Calculated properties

Within PBEsol ΔSCF on r2SCAN+rVV10 geometries, a Cl atom (bonded to Mo, and to Hf of the surface; accepting an H bond from N) of intact adsorbed MoO2Cl2 on aminated monoclinic HfO₂(001) slab with 3.8 NH₂ and 3.8 OH per nm², both in bridge sites (θ = 0.95 nm⁻²) (remark: not checked against measurements; the surface is metastable, as it has a lower form) is found to have a Cl 2p3/2 binding energy shift relative to Cl bonded to Mo in gas-phase MoO₂Cl₂ of -3.75 eV.